Calculated properties

| Formula | Space group | Method | E_f [eV/atom] |
|---|---|---|---|
| Na2TlPS4 | I-42m | optPBE-vdW | -0.9 |